Computed values

MgO2Zn (P-6m2), (11-20)-oriented surface, film thickness 7.0 Å by LDA → electron affinity (EA) 3.88 eV